Calculated properties

According to r²SCAN, an O atom (bonded to 1 In, 2 Ga and 1 Zn; 2.62 Å from the defect) at an O vacancy (charge 0; the missing O was bonded to 1 In, 1 Ga and 2 Zn; nearest metals Zn at 1.7 Å, Zn at 1.7 Å, Ga at 1.7 Å, In at 2.4 Å and In at 3.4 Å) in amorphous InGaZnO4 quenched at 270 K/ps (remark: such values missed their lab check; a learned potential made the glass; includes a lasting rearrangement of the glass) has a C_Q(¹⁷O) of -2.15 MHz and an EFG tensor asymmetry of 0.80.